First-principles data

formula & space group & system & method & remark & result \\
\hline
monoclinic Hf$_{3}$Nb$_{3}$TiC$_{7}$ & #8 & neutral carbon self-interstitial, cell size N$_{atoms}$ = 42 & r2SCAN meta-GGA & - & electronic DOS in a window of about ±0.4 eV centered on the Fermi energy 0.245 states/eV per atom \\
tetragonal Ti$_{4}$IrAu & #123 & iridium-site copper, 1 out of 4 & r2SCAN meta-GGA & - & electronic DOS in a window of about ±0.4 eV centered on the Fermi energy 0.557 states/eV per atom \\
C54 TiSi$_{2}$ & #70 & silicon-site germanium, 1 out of 24 & r2SCAN+D3(BJ) & - & electronic DOS in a window of about ±0.4 eV centered on the Fermi energy 0.348 states/eV per atom \\
tetragonal RuRhPt$_{6}$ & #123 & - & r2SCAN meta-GGA & - & electronic DOS in a window of about ±0.4 eV centered on the Fermi energy 1.428 states/eV per atom \\
rhombohedral PtNi$_{2}$Si$_{3}$ & #160 & silicon-site tin (site 1 of 3), 1 out of 12 & v2-sregTM & - & electronic DOS in a window of about ±0.4 eV centered on the Fermi energy 0.403 states/eV per atom \\
tetragonal WRuNi$_{2}$ & #123 & - & HSE06 hybrid DFT & - & electronic DOS in a window of about ±0.4 eV centered on the Fermi energy 0.511 states/eV per atom \\
tetragonal Ca$_{2}$Pt$_{7}$CuP$_{3}$ & #119 & neutral platinum vacancy (site 2 of 4), cell size N$_{atoms}$ = 26 & SOGGA & - & electronic DOS in a window of about ±0.4 eV centered on the Fermi energy 0.465 states/eV per atom \\
tetragonal Sr$_{2}$Ag$_{3}$In$_{4}$Sn & #115 & neutral strontium-on-indium antisite defect (site 1 of 3), cell size N$_{atoms}$ = 30 & DFT (PBEsol) & - & electronic DOS in a window of about ±0.4 eV centered on the Fermi energy 0.429 states/eV per atom \\
Mg2IrSi2 & P4/mbm & - & DFT-LDA & - & electronic DOS in a window of about ±0.4 eV centered on the Fermi energy 0.180 states/eV per atom \\
hexagonal MgYAu$_{2}$ & #194 & magnesium-site manganese, 1 out of 8 & HSEsol & - & electronic DOS in a window of about ±0.4 eV centered on the Fermi energy 0.446 states/eV per atom; spin polarization ratio near the Fermi energy 0.20 %; net spin magnetic moment per cell 4.219 μ_B; max. atomic spin moment m$_{s}$ 4.543 μ_B \\
orthorhombic Y$_{4}$CuSn$_{8}$ & #25 & yttrium-site lutetium (site 2 of 4), 1 out of 8 & DFT (PBEsol) & doubtful & electronic DOS in a window of about ±0.4 eV centered on the Fermi energy 0.367 states/eV per atom \\
Ti3V2CN4 & I4mm & neutral N vacancy (site 2 of 4), 50-atom cell & HSE03 & - & electronic DOS in a window of about ±0.4 eV centered on the Fermi energy 0.358 states/eV per atom \\